DFT results

Calculations on Br1 N1 Th1 (P4/nmm) with r²SCAN yield an atomic volume of 22.5 Å³/atom.
With r²SCAN, we obtain for the La-Hf-Pd compound La₃HfPd₁₂ (P4/mmm) an atomic volume of 17.8 Å³/atom.